| compound | space group | method | bulk modulus [GPa] |
|---|---|---|---|
| Li2PdSn | F-43m, No. 216 | r2SCAN+rVV10 | 75 |
| U2C2Se | P-3m1 | r2SCAN+rVV10 | 127 |
| Tc5Si3 | I4/mcm | r2SCAN | 282 |
| I3La3N | I4_132, No. 214 | r2SCAN+rVV10 | 49 |
| Ca5Ir3O12 | P-62m, No. 189 | r2SCAN | 135 |
| Ni3PdSi4 | P2_1/m, No. 11 | r2SCAN | 176 |
| RbLaF4 | Pnma | r2SCAN | 59 |
| Ga2Pd2Sr | P4/nmm, No. 129 | r2SCAN | 87 |